Calculated properties

MS-PBEl predicts that the (100) surface of ThOsSi3 [I4mm] (8.4 Å film) (remark: doubtful: it includes the strain energy of another functional's geometry) has a γ<sub>surf</sub> of 1.59 J m⁻². PET-OMat-S (machine-learned potential) gives molybdic anhydride [P4/nmm] a bulk modulus B of 84 GPa. DFT-r2SCAN predicts that Ge substituting for Al (14-fold site) in V2Al3 [C2/m] (16.7% Ge) (remark: doubtful: the average over energy may be far from the value at the Fermi level itself, and can even change the other way) has a density of states within about 0.4 eV of the Fermi energy of 0.451 states/eV per atom. DFT-HSE06 predicts that intermetallic CaMg<sub>6</sub>Y<sub>2</sub> [P-31m] has a density of states within about 0.4 eV of the Fermi energy of 0.684 states/eV per atom. r2SCAN+SOC gives a neutral palladium-on-tin antisite (Pd<sub>Sn</sub>) in intermetallic Pd<sub>4</sub>Sn [Fdd2] (30-atom simulation cell) a density of states within about 0.4 eV of the Fermi energy of 0.714 states/eV per atom. DFT-r2SCAN gives a neutral strontium-on-zinc antisite (Sr<sub>Zn</sub>) in Sr<sub>2</sub>Zn<sub>2</sub>Sb<sub>2</sub>O [P6<sub>3</sub>/mmc] (42-atom simulation cell) a largest displacement magnitude among host-lattice atoms of 0.324 Å. DFT-PBEsol predicts that D011 nickel trialuminide(001) (12.0 Å thick film) has a γ<sub>surf</sub> of 1.50 J m⁻². DFT-r2SCAN predicts that a neutral silicon vacancy (V<sub>Si</sub>) (site 11 of 15) in SnSi<sub>15</sub> (tin silicide) [Cm] (Sn-rich environment, 48 atoms per supercell) has a formation energy E<sub>f</sub> of 1.71 eV. DFT-PBEsol predicts that palladium on the nickel site (Pd<sub>Ni</sub>) in intermetallic Fe<sub>5</sub>Pt<sub>3</sub>Ni<sub>2</sub> [P4/mmm] (25% Pd doping) has a largest single-site spin moment (m<sub>max</sub>) of 2.831 Bohr magnetons. r2SCAN-L predicts that Au<sub>2</sub>Cu<sub>2</sub>SnSb (gold copper tin antimonide) [I4mm] (remark: doubtful: it includes the strain energy of another functional's geometry) has a formation energy from the elements of 0.00 eV atom⁻¹. DFT-HSE06 gives a (110) film of intermetallic HfPdCu (~7 Å thick, outermost Cu replaced by Co) (remark: doubtful) a work function of 4.23 eV. r2SCAN+SOC predicts that the (10-10) surface of Sr3RhIn3Sn2 [P-62m] (20.0 Å film) (remark: doubtful) has a density of states within about 0.2 eV of the Fermi energy of 0.619 states/eV per atom. DFT-PBEsol gives intermetallic IrAl<sub>3</sub>(0001) [P6<sub>3</sub>/mmc] (15.5 Å thick film) a work function of 3.73 eV. HSE03 gives TiNb<sub>2</sub>Si<sub>5</sub>Ge [C2] a calculated band-gap energy of 0.00 eV. DFT-PBEsol gives the (110) surface plane of KAuC<sub>2</sub> (potassium gold carbide) [P4/mmm] (9.0 Å thick film) an electron affinity of 3.10 eV. MACE-MPA-0 (machine-learned potential) predicts that intermetallic Co<sub>2</sub>CuPtNi<sub>3</sub> [P-1] has a bulk modulus B of 196 GPa. HISS+SOC predicts that Pb<sub>2</sub>Sn<sub>2</sub>S<sub>3</sub>Se(110) [P4mm] (11.7 Å thick film) has a calculated band-gap energy of 1.71 eV. N12 gives Hf<sub>5</sub>Te<sub>4</sub> (hafnium telluride) [I4/m] (remark: doubtful: it includes the strain energy of another functional's geometry) a formation energy from the elements of -0.72 eV atom⁻¹. DFT-HSE06 predicts that Ta<sub>3</sub>Ga<sub>2</sub>N (tantalum gallium nitride) [P4<sub>1</sub>32] has a density of states within about 0.4 eV of the Fermi energy of 0.316 states/eV per atom. DFT-HSE06 gives Cs<sub>2</sub>Sb<sub>2</sub>Al<sub>2</sub>O<sub>7</sub>(10-11) [P-3m1] (8.7 Å thick film) a mean nearest-neighbor separation of 1.962 Å, a film thickness t from the outermost nuclear positions of 7.682 Å and a shortest interatomic contact of 1.649 Å. DFT-r2SCAN gives the (110) surface of RuNi4 [I4/m] (11.9 Å film) a γ<sub>surf</sub> of 2.72 J m⁻². DFT-PBEsol gives a neutral zirconium vacancy (V<sub>Zr</sub>) (site 1 of 4) in Zr<sub>8</sub>Ga<sub>4</sub>CN<sub>3</sub> [P-3m1] (48-atom cell, μ<sub>i</sub> = μ<sub>i</sub>(pure element)) a formation energy E<sub>f</sub> of 5.62 eV. r2SCAN+rVV10 gives Ni at the Ir position (site 2 of 2) in TiCrIr6 [P-6m2, No. 187] (substitution level 1/18) a density of states within about 0.4 eV of the Fermi energy of 0.585 states/eV per atom. SCAN+rVV10 predicts that the (11-20) surface of Ga2PSb [P3m1] (10.2 Å film) has a VBM depth below vacuum of 4.93 eV.